Calculated properties

compound; space group; case; theory; remark; smallest-magnitude principal value of the ¹³⁹La hyperfine tensor [MHz]; ¹³⁹La A-tensor principal component (intermediate in magnitude) [MHz]; largest-magnitude principal value of the ¹³⁹La hyperfine tensor [MHz]
monoclinic HfO2; P21/c; La on Hf's site next to W on Hf's site, charge -1, spin 1, about C1 symmetry, nucleus: La with 7 O at 2.24 to 2.45 Å, part of the defect, 3.36 Å from the atom with the most spin; hybrid DFT (HSE06); "hardly checked against measurements for such a metal; the isotropic part lacks core polarization"; 3.85; 4.47; 5.85
hexagonal La2O3; P-3m1; Hf–vacancy complex (Hf_La–v_O), charge 0, spin 1/2, on the O site with 4 La at a mean 2.39 Å, about Cs symmetry, nucleus: La with 7 O at 2.37 to 2.88 Å, 3.75 Å from the atom with the most spin, mean of 2 alike; hybrid DFT (HSE06); "hardly checked against measurements for such a metal; this charge is never the stable one; the orbital term is left out, and may be large; the isotropic part lacks core polarization"; -9.81; -15.8; -17.3